KAu8Ga14 (space group I4/mmm) by r²SCAN+rVV10, from the Fermi surface → directionally averaged Drude plasma energy 5.41 eV